Computed values

Mg-for-Ti substitution in amorphous Ti42C17N41, mean over sites by r²SCAN (remark: not checked against measurements; a learned potential made the glass; sites were chosen for an easy hop of the host's atom) => jump barrier into an adjacent titanium vacancy 0.49 eV
Sn-for-Ti substitution in amorphous Ti42Si8N50, mean over sites by RPBE on r2SCAN geometries (remark: not checked against measurements; a learned potential made the glass; sites were chosen for an easy hop of the host's atom) => jump barrier into an adjacent titanium vacancy 0.49 eV
Ag on Ti's site in amorphous Ti47N33O20, mean over sites by RPBE on r2SCAN geometries (remark: not checked against measurements; a learned potential made the glass; some hops don't start from their lowest state; only 2 sites gave a value; sites were chosen for an easy hop of the host's atom) => jump barrier into an adjacent titanium vacancy 0.31 eV
Mo-for-Ti substitution in amorphous Ti38B25N37, mean over sites by PBEsol on r2SCAN geometries (remark: not checked against measurements; a learned potential made the glass; the electronic state varies in some hops; sites were chosen for an easy hop of the host's atom) => jump barrier into an adjacent titanium vacancy 1.95 eV, activation energy of the vacancy hop relative to that of Ti itself (difference in barriers minus vacancy binding) 0.89 eV
Si on Ti's site in amorphous Ti47N33O20, mean over sites by RPBE on r2SCAN geometries (remark: not checked against measurements; a learned potential made the glass; sites were chosen for an easy hop of the host's atom) => jump barrier into an adjacent titanium vacancy 0.74 eV
Cu on Ti's site in amorphous TiN, mean over sites by PBEsol on r2SCAN geometries (remark: not checked against measurements; a learned potential made the glass; only 2 sites gave a value; sites were chosen for an easy hop of the host's atom) => jump barrier into an adjacent titanium vacancy 0.22 eV, activation energy of the vacancy hop relative to that of Ti itself (difference in barriers minus vacancy binding) -0.92 eV
Na on Ti's site in amorphous Ti42Si8N50, mean over sites by r²SCAN (remark: not checked against measurements; a learned potential made the glass; other atoms move most in some hops; some hops don't start from their lowest state; sites were chosen for an easy hop of the host's atom) => jump barrier into an adjacent titanium vacancy 0.30 eV
Ir-for-Ti substitution in amorphous TiB2, mean over sites by PBEsol on r2SCAN geometries (remark: not checked against measurements; a learned potential made the glass; sites were chosen for an easy hop of the host's atom) => jump barrier into an adjacent titanium vacancy 1.34 eV
Ir-for-Ti substitution in amorphous Ti38B25N37, mean over sites by RPBE on r2SCAN geometries (remark: not checked against measurements; a learned potential made the glass; sites were chosen for an easy hop of the host's atom) => jump barrier into an adjacent titanium vacancy 1.80 eV
Ru-for-Ti substitution in amorphous Ti42Si8N50, mean over sites by r²SCAN (remark: not checked against measurements; a learned potential made the glass; some hops don't start from their lowest state; the electronic state varies in some hops; sites were chosen for an easy hop of the host's atom) => jump barrier into an adjacent titanium vacancy 1.22 eV
Ir-for-Ti substitution in amorphous TiSi, mean over sites by RPBE on r2SCAN geometries (remark: not checked against measurements; a learned potential made the glass; sites were chosen for an easy hop of the host's atom) => jump barrier into an adjacent titanium vacancy 0.72 eV
Al-for-Ti substitution in amorphous TiN, mean over sites by RPBE on r2SCAN geometries (remark: not checked against measurements; a learned potential made the glass; some hops don't start from their lowest state; sites were chosen for an easy hop of the host's atom) => jump barrier into an adjacent titanium vacancy 0.48 eV
Bi-for-Ti substitution in amorphous Ti42C17N41, mean over sites by PBEsol on r2SCAN geometries (remark: not checked against measurements; a learned potential made the glass; sites were chosen for an easy hop of the host's atom) => jump barrier into an adjacent titanium vacancy 0.67 eV
Ge-for-Ti substitution in amorphous TiN, mean over sites by RPBE on r2SCAN geometries (remark: not checked against measurements; a learned potential made the glass; some hops don't start from their lowest state; sites were chosen for an easy hop of the host's atom) => jump barrier into an adjacent titanium vacancy 0.70 eV
Zn-for-Ti substitution in amorphous TiN, mean over sites by r²SCAN (remark: not checked against measurements; a learned potential made the glass; some hops end in hardly any well; only 2 sites gave a value; sites were chosen for an easy hop of the host's atom) => jump barrier into an adjacent titanium vacancy 0.20 eV, activation energy of the vacancy hop relative to that of Ti itself (difference in barriers minus vacancy binding) -1.30 eV
Cu-for-Ti substitution in amorphous Ti42C17N41, mean over sites by PBEsol on r2SCAN geometries (remark: not checked against measurements; a learned potential made the glass; some hops end in hardly any well; sites were chosen for an easy hop of the host's atom) => jump barrier into an adjacent titanium vacancy 0.67 eV
W-for-Ti substitution in amorphous Ti35Al15N50, mean over sites by RPBE on r2SCAN geometries (remark: not checked against measurements; a learned potential made the glass; sites were chosen for an easy hop of the host's atom) => jump barrier into an adjacent titanium vacancy 0.69 eV
Ru on Ti's site in amorphous TiB2, mean over sites by PBEsol on r2SCAN geometries (remark: not checked against measurements; a learned potential made the glass; sites were chosen for an easy hop of the host's atom) => jump barrier into an adjacent titanium vacancy 1.66 eV
P-for-Ti substitution in amorphous Ti42C17N41, mean over sites by RPBE on r2SCAN geometries (remark: not checked against measurements; a learned potential made the glass; sites were chosen for an easy hop of the host's atom) => jump barrier into an adjacent titanium vacancy 1.47 eV
Mo-for-Ti substitution in amorphous Ru50Ti50, mean over sites by RPBE on r2SCAN geometries (remark: not checked against measurements; a learned potential made the glass; only 1 site gave a value; sites were chosen for an easy hop of the host's atom) => jump barrier into an adjacent titanium vacancy 1.93 eV
Ir-for-Ti substitution in amorphous Ti35Al15N50, mean over sites by PBEsol on r2SCAN geometries (remark: not checked against measurements; a learned potential made the glass; some hops don't start from their lowest state; sites were chosen for an easy hop of the host's atom) => jump barrier into an adjacent titanium vacancy 0.49 eV
Na-for-Ti substitution in amorphous TiSi, mean over sites by r²SCAN (remark: not checked against measurements; a learned potential made the glass; only 2 sites gave a value; sites were chosen for an easy hop of the host's atom) => jump barrier into an adjacent titanium vacancy 0.35 eV
Si-for-Ti substitution in amorphous TiSi, mean over sites by PBEsol on r2SCAN geometries (remark: not checked against measurements; a learned potential made the glass; sites were chosen for an easy hop of the host's atom) => jump barrier into an adjacent titanium vacancy 0.50 eV
Au-for-Ti substitution in amorphous TiSi, mean over sites by RPBE on r2SCAN geometries (remark: not checked against measurements; a learned potential made the glass; only 1 site gave a value; sites were chosen for an easy hop of the host's atom) => jump barrier into an adjacent titanium vacancy 0.29 eV